At the r²SCAN+rVV10//rev-vdW-DF2 level, an adlayer of CH3O on Mo/N-terminated β-Mo2N(001) (1.08 nm² cell) (remark: not checked against measurements) shows a mean formation energy per adsorbate at 9.3 per nm², referenced to CH4(g), H2O(g) and H2(g) of 0.05 eV and a mean formation energy per adsorbate at 11.1 per nm², referenced to CH4(g), H2O(g) and H2(g) of 0.31 eV.
According to optB88-vdW//rev-vdW-DF2, an adsorbed layer of carbon atoms on the Si termination of C49-TiSi2(021) (lattice constants a < c < b) (in-plane cell area 1.36 nm²) (remark: not checked against measurements; the surface itself rearranges; lies above a mixture of thinner and denser layers in rev-vdW-DF2) has an adlayer formation energy per adsorbate at 8.1/nm², with gaseous CH4 and H2 as reference states of 1.80 eV.
According to RPBE//rev-vdW-DF2, an adlayer of atomic Al on Al/Ru-terminated RuAl(110) (1.01 nm² cell) (remark: not checked against measurements) has an average formation energy per adsorbate at a coverage of 11.8 nm⁻², relative to bulk Al of -0.65 eV and an average formation energy per adsorbate at a coverage of 15.8 nm⁻², relative to bulk Al of -0.50 eV.
According to r²SCAN+rVV10//rev-vdW-DF2, an adlayer of atomic F on Al/Ir-terminated IrAl(110) (1.02 nm² cell) (remark: not checked against measurements) has an adsorbate formation energy averaged over the layer, 1.0 nm⁻², with the chemical potential set by F2(g) of -3.42 eV.
According to r²SCAN+rVV10//rev-vdW-DF2, an adlayer of CHC on the Si termination of Mo5Si3(110) (in-plane cell area 1.01 nm²) (remark: not checked against measurements) has an adlayer formation energy per adsorbate at 1.0/nm², with gaseous CH4 and H2 as reference states of 3.08 eV, an adlayer formation energy per adsorbate at 3.0/nm², with gaseous CH4 and H2 as reference states of 3.27 eV and an adlayer formation energy per adsorbate at 4.0/nm², with gaseous CH4 and H2 as reference states of 3.42 eV.
According to optB88-vdW//rev-vdW-DF2, carbon adatom layer on the HfN(100) surface exposing both hafnium and nitrogen (in-plane cell area 1.03 nm²) (remark: not checked against measurements; the surface itself rearranges; the program warned about an electronic state) has an adlayer formation energy per adsorbate at 7.8/nm², with gaseous CH4 and H2 as reference states of 2.83 eV and an adlayer formation energy per adsorbate at 9.7/nm², with gaseous CH4 and H2 as reference states of 3.02 eV.
At the r²SCAN+rVV10//rev-vdW-DF2 level, HCOO adsorbed on Mo(321) (in-plane cell area 1.11 nm²) shows a mean formation energy per adsorbate at 10.8 per nm², referenced to H2O(g), CH4(g) and H2(g) of 0.70 eV and a mean formation energy per adsorbate at 11.7 per nm², referenced to H2O(g), CH4(g) and H2(g) of 0.88 eV.
At the optB88-vdW//rev-vdW-DF2 level, atomic O adlayer on Ni(111) (in-plane cell area 0.85 nm²) (remark: not checked against measurements; the surface itself rearranges) shows an adsorbate formation energy averaged over the layer, 14.2 nm⁻², with the chemical potential set by O2(g) of -1.62 eV.
According to optB88-vdW//rev-vdW-DF2, a layer of surface-bound NH2 on (010)-oriented NiSi with nickel–silicon termination (unit cell with b < a < c) (in-plane cell area 1.16 nm²) (remark: not checked against measurements; the surface itself rearranges; at best metastable in rev-vdW-DF2; the program warned about an electronic state; may be far too high, as forms that rebuild the surface were set aside) has an adlayer formation energy per adsorbate at 13.9/nm², with gaseous NH3 and H2 as reference states of -0.22 eV.
According to rev-vdW-DF2, the NH2 overlayer on tetragonal MoSi2(110) (mixed Mo/Si termination) (in-plane cell area 1.25 nm²) (remark: not checked against measurements; the surface itself rearranges; at best metastable in rev-vdW-DF2) has an adlayer formation energy per adsorbate at 15.2/nm², with gaseous NH3 and H2 as reference states of 0.06 eV.
According to RPBE//rev-vdW-DF2, cyclopentadienyl on Al3Sc(111) with mixed Al–Sc termination (in-plane cell area 1.16 nm²) (remark: not checked against measurements) has an adlayer formation energy per adsorbate at 0.9/nm², with gaseous CH4 and H2 as reference states of 5.83 eV, an adlayer formation energy per adsorbate at 1.7/nm², with gaseous CH4 and H2 as reference states of 5.96 eV and an adlayer formation energy per adsorbate at 2.6/nm², with gaseous CH4 and H2 as reference states of 6.10 eV.
According to r²SCAN+rVV10//rev-vdW-DF2, NH adsorbed on Cu(111) (in-plane cell area 0.9 nm²) (remark: at best metastable in rev-vdW-DF2) has an adlayer formation energy per adsorbate at 15.5/nm², with gaseous NH3 and H2 as reference states of 2.21 eV.